* Zn2Cd2SSeTe2 in #42: DFT (r2SCAN) formation energy -0.66 eV per atom
* LuCoBN in #129: hybrid DFT (HSE06) formation energy -0.99 eV per atom
* C3Si5 in #160: MACE-MPA-0 (machine-learned potential) formation energy 0.00 eV per atom
* SrCa3Cu2 in #99: hybrid DFT (HSE06) formation energy 0.00 eV per atom